Computed values

Q: What does BEEF-vdW give for ZnAlAsSe in R3m, #160?
A: The calculated band gap is 1.3 eV.

Task: estimate the HSE06 result for Cu$_2$CaGeTe$_4$ in I$\bar{4}$2m, #121.
Answer: calculated band gap 1.4 eV